Computed values

Task: estimate the rev-vdW-DF2//r2SCAN+rVV10 result for a neutral S atom on As's site in clean GaAs(111)A-2×2 (1.66 nm² cell) (remark: r2SCAN+rVV10 missed its lab check; includes a rearrangement of the surface; may include the trapping of the dopant's carrier).
Answer: segregation energy L6 → L2 (4-fold), negative = favourable -0.05 eV

Task: estimate the r2SCAN-D4//ωB97X-D3(BJ) result for the abstraction SiH2I2(g) + GeH3(g) → SiH2I(g) + GeH3I(g) (remark: the same calculation in ωB97M-V missed its lab check on activation energies; the saddle lies below the separated products).
Answer: activation enthalpy ΔH‡ at 298 K for the doublet pathway from isolated reactants 4.6 kJ/mol

Q: What does HSE06 on r2SCAN geometries give for an O atom (bonded to 3 In; 3.61 Å from the defect) at an O vacancy with one H 4.4 Å away (charge +1; as H on metal; the missing O was bonded to 1 In and 2 Ga; the metals nearest to the vacant site are Ga at 2.1 Å, Ga at 2.5 Å, In at 2.7 Å, In at 3.1 Å and Ga at 3.2 Å) in In-Ga-O in the amorphous phase (In:Ga at. ratio 2:1) (remark: such values missed their lab check; a learned potential made the glass)?
A: The ¹⁷O C_Q is 4.55 MHz.

Q: What does r2SCAN+rVV10 give for OH-terminated β-Ga2O3(010) (5.8 terminal and 5.8 bridging groups per nm²) with 2.9 HF adsorbed per nm² (surface unit cell of 1.37 nm²) (remark: the starting surface has a lower form)?
A: The initial mean Bader charge of surface Ga later bonded to 1 added F is 2.00 e, the mean Bader charge of surface Ga bonded to 1 added F, after modification is 2.08 e, the pre-modification average Ga–O back-bond distance (bonds that remain unbroken) at surface Ga sites that bind 1 added F is 1.939 Å and the mean bond distance from surface Ga carrying 1 added F to its back-bonded O neighbours, intact bonds, after modification is 1.964 Å.

Task: estimate the RPBE//r2SCAN+rVV10 result for the etch step (*Ge)SiHF2 → *GeF + SiHF(g) (SiHF leaving) on Ge(111), with one H on each top Ge atom (1.25 nm² cell) (remark: r2SCAN+rVV10 missed its lab check on desorption).
Answer: reaction energy ΔE with the products at infinite separation 2.92 eV

Task: estimate the one-shot HSE06 on r2SCAN+rVV10 orbitals and geometries result for a free-standing (101) film of 6 cation layers cut from tetragonal (P42/nmc) ZrO2 (indexed on a 3.6 × 3.6 × 5.2 Å cell, bare, doped with 1 La for Zr and 1 F for O per 45 Å² cell, dopants in the middle layers) (remark: not checked against measurements).
Answer: La doping energy relative to hexagonal La2O3 and HF as reactants and monoclinic ZrO2 and H2O as products -0.757 eV per La

Task: estimate the harmonic transition-state theory on RPBE//rev-vdW-DF2 result for the elementary step WCl6* → WCl5* + Cl* on the Si termination of tetragonal WSi2(112) at 7.2 nm⁻² H precoverage (1.24 nm² surface supercell) (remark: the layer rearranges into a higher form than its reference, and a lower one may exist; any barrier to entering the layer is left out; no saddle, and the path may rise further; may be too fast, as any rise to the separated fragments isn't counted).
Answer: log10 of the reactive uptake coefficient at 300 °C, excluding site blocking by the layer 0.0

Q: What does PBEsol on r2SCAN geometries give for Si on N's site at the coherent twin boundary through the cations on (111) in ZrN (space group Fm-3m) (remark: not checked against measurements; the reference site may not be converged)?
A: The E_seg at the site nearest the fault plane, negative for binding is -0.418 eV.

Task: estimate the ωB97X-D3(BJ) result for SiH2Cl2 + CH3C(O)OH → SiHCl2OC(CH3)(O) + H2 (gas-phase protonolysis).
Answer: R_Si–H (reacting bond in reactant 1) 1.47 Å, MBO of the reacting Si–H bond in reactant 1 0.94, q(Si) (Hirshfeld, reactant 1) 0.35 e, R_H–O (reacting bond in reactant 2) 0.97 Å and Mayer bond order of the second reactant's reacting hydrogen–oxygen bond 0.95

Task: estimate the HSE06 result for a Ga_Zr-V_O pair in baddeleyite (zirconia) (charge -2, spin 1/2, on the O site with 3 Zr at a mean 2.09 Å, about C1 symmetry, nucleus: Zr with 7 O at 2.05 to 2.28 Å, 3.38 Å from the atom with the most spin) (remark: hardly checked against measurements for such a metal; much of the isotropic part may be the PAW potential's error; the isotropic part is numerically unsure by about 3 MHz; the orbital term is left out, and may be large; the isotropic part lacks core polarization).
Answer: ⁹¹Zr Fermi contact term A_iso 7.48 MHz

Q: What does HSE06 ΔSCF on r2SCAN geometries give for an O atom (of a hydroxyl; neighbours In at 2.19 Å (which has 6 O), In at 2.22 Å (6 O); H at 0.974 Å; 0.97 Å from the defect) at interstitial H (charge -1; as a hydroxyl; nearest metals Zn at 2.6 Å, Zn at 2.6 Å, In at 2.7 Å, In at 2.7 Å and Zn at 3.0 Å) in amorphous In-Zn oxide (In:Zn = 1:1) (remark: a learned potential made the glass; it may ionize in a larger cell; metals trap two of the electrons, and in HSE06 such forms are almost never as stable as charge +1; includes a lasting rearrangement of the glass; without the cell's charged background, about 0.2 eV higher per unit of positive charge)?
A: The O 1s binding energy relative to the average for oxygen in the defect-free film is 0.83 eV.

Q: What does transition-state theory on r2SCAN+rVV10 give for the reaction Ti(NMe2)3* → Ti(NMe2)2* + NMe2* (further dissociation; following Ti(NMe2)4 → Ti(NMe2)3* + NMe2*; the grafted Ti is bonded to three Al of the surface) on Al(111) clean surface (surface cell area 1.10 nm²) (remark: not checked against measurements; a structure isn't fully relaxed)?
A: The log k (base 10, s⁻¹), 100 °C is 0.9, the log k (base 10, s⁻¹), 200 °C is 3.4, the log k (base 10, s⁻¹), 300 °C is 5.0 and the log k (base 10, s⁻¹), 400 °C is 6.1.

Task: estimate the r²SCAN result for Br at the Σ5 (310)[001] symmetric tilt grain boundary in bcc Mo (one solute atom per 0.78 nm²) (remark: only its sign was checked against measurements).
Answer: Rice-Wang change in work of separation per solute atom, solute at its most stable site on either fracture surface (negative if embrittling) -5.10 eV and change in work of separation per unit area (solute at its most stable site on either fracture surface) -1.04 J/m²

Task: estimate the r2SCAN ΔSCF on r2SCAN+rVV10 geometries result for a Cl atom (bonded to Ta; accepting 2 H bonds from O; one of 5 alike) of intact adsorbed TaCl5 on (0001)-oriented β-Si3N4 with surface concentrations of 6.0 × 10¹⁴ OH/cm² and 6.0 × 10¹⁴ NH/cm² (adsorbed at an areal density of 0.67/nm²) (remark: not checked against measurements; the surface is metastable, as it has a lower form; a bond of the surface opens).
Answer: Cl 2p3/2 chemical shift referenced to gas-phase TaCl5, mean of 5 Cl bonded to Ta -1.80 eV, Cl 2p3/2 CLS, initial-state component, relative to Cl bonded to Ta in TaCl5(g), 5-atom mean -0.95 eV and core-hole screening (final-state) term of the Cl 2p3/2 shift relative to Cl bonded to Ta in gaseous TaCl5, a 5-atom average -0.85 eV

Q: What does r2SCAN+rVV10 give for the reaction B-O + H2S → B-SH + H-O of one molecule with one B-O bond in borophosphosilicate glass (BPSG) with 3 B and 2 P atoms per 14 Si atoms (Si28B6P4O75 cell) (at one 1.36 Å bond picked for a low product, with the attacked B bonded to 3 O, and the leaving O to 1 B and 1 Si at an angle of 149° to the bond, before the molecule comes) (remark: the glass is a bond-switching model)?
A: The atoms-in-molecules (AIM) charge on the B undergoing attack is 2.44 e and the Bader charge of the leaving oxygen is -1.63 e.

Q: What does binary-encounter-Bethe (BEB) theory on G0W0 levels//ωB97X-D3(BJ) give for gaseous Ag(PF3) (name: (trifluorophosphine)silver) (remark: not checked against measurements)?
A: The peak value of the total electron ionisation cross-section Q_ion is 12.1 Å² and the electron impact energy at maximum σ_ion is 93 eV.

Q: What does DLPNO-CCSD(T)/CBS//B3LYP-D4 plus ωB97M-V/SMD solvation give for the aqueous reaction of HF with HfF3-NH2 (a model cluster for the oxidised surface of hafnium nitride) that breaks the Hf–N bond (explicit solvation by 3 further H2O, 1 mol dm⁻³ etchant, mechanism in which the metal first coordinates the new ligand) (remark: this method missed its lab check; the metal has fewer neighbors than in many solids, so may react far more easily than its film; the metal may hold too few waters; ωB97M-V's barriers on metals are below measured ones)?
A: The activation free energy at 25 °C (largest rise from the reactants or any earlier minimum) is 46.9 kJ/mol and the lg(k/s⁻¹) per bond from Eyring theory at 25 °C and c(etchant) = 1 mol/L is 4.6.

Q: What does HSE06 give for a Cu_Zn-V_O pair in zinc oxide (spin magnetic moments of 1 and 0 μB in charge states +2 and +1, respectively) (remark: such barriers missed their lab check, and real ones can be far lower)?
A: The classical electron capture barrier at charge +2 from the configuration coordinate diagram is 0.01 eV, the activation barrier for capture of an electron at charge +2, Marcus model is 0.00 eV and the Marcus barrier for hole capture in charge state +1 is 0.18 eV.

Q: What does a mean-field microkinetic model on RPBE//rev-vdW-DF2 (worse than guessing on published processes) give for thermal ALD of MoSi2 on Mo/Si-terminated tetragonal MoSi2(110) from Mo(N(CH3)2)4, then SiH4, then H2 (doses: 10 Pa for 2 s then 100 Pa for 10 s then 100 Pa for 10 s, with 5 s purges) (remark: this model missed its lab check; growth from the precursor alone may be false; the model has no sink for the precursor's carbon, so any that stays limits growth; no growth of MoSi2; that may be false, as this functional puts deposition too far uphill)?
A: The net per-cycle Mo growth at 100 °C is 0.00 atoms/nm², the net per-cycle Si growth at 100 °C is 0.00 atoms/nm², the net per-cycle Mo growth at 200 °C is 0.00 atoms/nm², the net per-cycle Si growth at 200 °C is 0.00 atoms/nm², the net per-cycle Mo growth at 300 °C is 0.00 atoms/nm² and the net per-cycle Si growth at 300 °C is 0.00 atoms/nm².

Q: What does r2SCAN on r2SCAN+rVV10 geometries give for the reaction In-O + NH3 → In-NH2 + H-O of one molecule with one In-O bond in non-crystalline InGaZnO4 (at one 2.27 Å bond picked for a low product, with the attacked In bonded to 5 O, and the leaving O to 1 Ga, 2 Zn and 1 In at angles of 90°, 95° and 118° to the bond) (remark: not checked against measurements; a learned potential made the glass; other bonds change too; the search is unsure in glasses with a metal; includes a lasting rearrangement of the glass)?
A: The energy of the molecular precursor state relative to the gas-phase molecule plus the empty glass is 0.08 eV.

Task: estimate the ωB97M-V/C-PCM//B3LYP-D4 result for the wet-etch step in which aqueous F⁻ breaks the Mo-O bond of the MoO3 cluster model MoO2(OH)-OMoO2OH (explicit solvation by 4 further H2O, 1 mol dm⁻³ etchant, mechanism in which the metal first coordinates the new ligand) (remark: this method missed its lab check; the metal has fewer neighbors than in many solids, so may react far more easily than its film; the metal may hold too few waters; ωB97M-V's barriers on metals are below measured ones; forms with a further bridge, which can be much lower, were left out).
Answer: activation free energy at 25 °C (largest rise from the reactants or any earlier minimum) 48.6 kJ/mol and lg(k/s⁻¹) per bond from Eyring theory at 25 °C and c(etchant) = 1 mol/L 4.3

Task: estimate the r²SCAN result for an In atom (bonded to 5 O; 3.28 Å from the defect) at interstitial H (charge -1; as H on metal; nearest metals In at 1.8 Å, Zn at 2.7 Å, In at 2.9 Å, In at 3.3 Å and Ga at 3.3 Å) in amorphous indium gallium zinc oxide with an atomic ratio of In:Ga:Zn = 10:1:1 (remark: not checked against measurements; a learned potential made the glass; the structure isn't a minimum in HSE06; usually not the lowest form at this charge; without the cell's charged background, about 0.2 eV higher per unit of positive charge; with the core hole its sign may differ).
Answer: ΔEB(In 1s, initial state) with respect to the pristine-film In average -0.12 eV and In 1s BE shift (initial state only, same atom, defective minus pristine) 0.04 eV

Q: What does optB88-vdW//rev-vdW-DF2 give for the reaction CH3OH* → CH2OH* + H* on Ru(10-15) precovered with 0.6 cymene per nm² (1.69 nm² cell, cymene: p-cymene) (remark: the same calculation in rev-vdW-DF2 missed its lab check on clean surfaces' barriers; the search may have missed a lower arrangement of the layer; the clean surface's cell may differ in width)?
A: The ΔETS relative to the clean surface (gas-phase reference for both) is 0.03 eV.

Task: estimate the DD-RSH-CAM result for interstitial Mg in GaAl7N8 (space group Cm) (an ordered alloy) (remark: a lower state may be missing; the carriers may be the host's own; this method missed its lab check).
Answer: trap depth Ec − Et (2+/0) 1.12 eV